DFT results

orthorhombic tin(II) oxide (SnO) (space group Pmn21), neutral interstitial H, Sn-rich chemical potentials, 32 atoms per supercell, biaxial ε∥ = +2.4% in (010); DFT-LDA (remark: doubtful: it includes the strain energy of another functional's geometry); formation enthalpy 0.56 eV
trigonal AlGaP2 (space group P3m1), neutral P antisite on the Al site, relative to the pure elements, supercell of 36 atoms; GGA-PBE; formation enthalpy 2.95 eV
wurtzite gallium mononitride, neutral Ga vacancy, in the nitrogen-rich limit, using a cell of 36 atoms; GGA-PBEsol (remark: doubtful); formation enthalpy 6.45 eV
orthorhombic elemental gallium (Ga) (space group Cmce), neutral interstitial Ga, relative to the pure elements, supercell of 32 atoms; MS2 (remark: doubtful: it includes the strain energy of another functional's geometry); formation enthalpy 0.47 eV
monoclinic Al2GaSb3 (space group Cm), neutral Sb vacancy (site 1 of 4), relative to the pure elements, supercell of 36 atoms; WC (remark: doubtful: it includes the strain energy of another functional's geometry); formation enthalpy 2.83 eV
NiPtF6 (space group R-3), neutral Ni vacancy, 32-atom cell, from the pure elements; DFT-LDA (remark: doubtful); formation enthalpy 4.39 eV
trigonal Ge2Si3C3Sn2 (space group P3m1), neutral interstitial Li, relative to the pure elements, supercell of 30 atoms; SevenNet-0 (machine-learned potential); formation enthalpy -0.14 eV
spinel MgIn2O4 (space group Fd-3m), neutral O vacancy, 28-atom cell, from the pure elements; WC (remark: doubtful: it includes the strain energy of another functional's geometry); formation enthalpy 4.37 eV
NiAs-type SnPt, neutral Sn antisite on the Pt site, in the tin-rich limit, using a cell of 32 atoms; GGA-PBE; formation enthalpy 0.99 eV
monoclinic Al4GaAs5 (space group Cm), neutral As vacancy (site 2 of 5), relative to the pure elements, supercell of 30 atoms; GGA-PBEsol (remark: doubtful: it includes the strain energy of another functional's geometry); formation enthalpy 3.86 eV
orthorhombic Al3In3AsSb5 (space group Pmm2), neutral Sb antisite on the In site (site 3 of 3), relative to the pure elements, supercell of 24 atoms; MACE-MPA-0 (machine-learned potential); formation enthalpy 1.02 eV
monoclinic AgAu3 (space group C2/m), neutral interstitial H, in the gold-rich limit, using a cell of 36 atoms; SevenNet-0 (machine-learned potential); formation enthalpy 0.68 eV
monoclinic ZnHg4Te5 (space group Cm), neutral Hg vacancy (site 3 of 4), relative to the pure elements, supercell of 30 atoms; GGA-PBEsol (remark: doubtful); formation enthalpy 1.36 eV
rhombohedral Zr5CN4 (space group R-3m), neutral Zr vacancy (site 1 of 3), relative to the pure elements, supercell of 30 atoms; GGA-PBEsol; formation enthalpy 3.96 eV
AlB2-type zirconium boride, neutral Zr vacancy, in the boron-rich limit, using a cell of 24 atoms; WC (remark: doubtful: it includes the strain energy of another functional's geometry); formation enthalpy 2.94 eV
Si3Ge3N8 (space group Pm), neutral Si vacancy (site 1 of 3), 28-atom cell, from the pure elements; GGA-PBEsol; formation enthalpy 11.79 eV
monoclinic SiGe2N4 (space group P21/m), neutral N vacancy (site 2 of 4), relative to the pure elements, supercell of 28 atoms; PET-OMat-S (machine-learned potential); formation enthalpy 3.82 eV
trigonal Mg4GeSiO8 (space group P3m1), neutral interstitial O, relative to the pure elements, supercell of 28 atoms; MACE-MPA-0+D3(BJ) (machine-learned potential); formation enthalpy 1.64 eV
KBa3Ru2O9 (space group P63/mmc), neutral Ru vacancy, 30-atom cell, from the pure elements; GGA-PBE; formation enthalpy 7.86 eV
rhombohedral AlInPAs (space group R3m), neutral interstitial As, relative to the pure elements, supercell of 28 atoms; PW91 (remark: doubtful: it includes the strain energy of another functional's geometry); formation enthalpy 3.45 eV
triclinic MoWS2Se2 (space group P1), neutral S vacancy (site 3 of 4), relative to the pure elements, supercell of 24 atoms; MACE-MPA-0+D3(BJ) (machine-learned potential); formation enthalpy 3.33 eV
alpha-dicobalt silicide, neutral interstitial B, in the silicon-rich limit, using a cell of 24 atoms; GGA-PBE; formation enthalpy 1.39 eV
triclinic Sb4Se3Te3 (space group P-1), neutral Te antisite on the Sb site (next to 2 Se and 4 Te), relative to the pure elements, supercell of 30 atoms; r2SCAN meta-GGA (remark: doubtful: it includes the strain energy of another functional's geometry); formation enthalpy 1.08 eV
GeSiO4 (space group P21), neutral O vacancy (site 3 of 4), 24-atom cell, from the pure elements; GGA-PBEsol; formation enthalpy 5.08 eV